Simulation summary

| Crystal | Space group | Case | Functional | Remark | Result |
|---|---|---|---|---|---|
| Ca2Zn4GeSi3 | P-4m2, no. 115 | neutral Zn vacancy (V_{Zn}) (site 1 of 3), simulation box of 30 atoms | r2SCAN+D3(BJ) | - | density of states within about 0.4 eV of the Fermi level 0.227 states/eV per atom |
| Sb2SeTe2 | - | neutral antisite Te on the Se sublattice (Te_{Se}) in a sheet, simulation box of 20 atoms | HSE | doubtful | electron affinity 4.46 eV |
| IrSb | P63/mmc | Cu substituting for Ir, 1 in 24 | HSE | - | substitution energy 0.30 eV |
| In4GaPSb4 | Cm | - | HSE | - | calculated smallest direct gap 0.364 eV |
| LuAg2O4 | I41/a, no. 88 | - | optB88-vdW | - | density of states within about 0.4 eV of the Fermi level 0.528 states/eV per atom |
| Fe2Pd6Au | Fmmm, no. 69 | neutral antisite Pd on the Fe sublattice (Pd_{Fe}), 27-atom host supercell, chemical potentials taken from the elemental phases | r²SCAN | - | formation energy 0.18 eV |
| V6CoPd | Pm-3 | - | mBEEF | doubtful: it includes the strain energy of another functional's geometry | energy of mixing from V3Co and V3Pd in the Pm-3n structure 16.14 meV/atom |
| MgAlB4 | P6/mmm, no. 191 | Ag-for-Mg substitution (Ag_{Mg}), 1 in every 4 substituted | GGA-PBEsol | - | density of states within about 0.4 eV of the Fermi level 0.139 states/eV per atom |